Simulation summary

Within r2SCAN+D4, alpha-bismuth oxide ((001) plane strained biaxially by +1.6%, remaining dimensions unchanged) is found to have a mean electronic relative permittivity of 5.745 and a long-wavelength refractive index (mean over directions) of 2.397. Measurements on unstrained Bi2O3 (P21/c) find a refractive index of 2.45 (at 589 nm).

Within DFT (PBEsol), ordered BeTe0.5Se0.5 [Cmmm] is found to have a mean electronic relative permittivity of 6.590 and a long-wavelength refractive index (mean over directions) of 2.567.

Within DFT (PBEsol), SrBi2O6 [P-31m] is found to have a mean electronic relative permittivity of 4.456 and a long-wavelength refractive index (mean over directions) of 2.111.

Within DFT (PBEsol), CsRb3HFBr2 [Pm] is found to have a mean electronic relative permittivity of 2.667 and a long-wavelength refractive index (mean over directions) of 1.633.